Calculated properties

1. GaInO4Zn in P2/m, (Zn_Ga–Sn_Ga) defect complex, Ga and Zn ordered in rows, charge 0, atom: Zn with 5 O at 1.97 to 2.38 Å, part of the defect: HSE06 ΔSCF on r²SCAN geometries (remark: such values missed their lab check, which had only other elements) E_B(Zn 2p) − E_B(Zn 2p, perfect crystal) -0.05 eV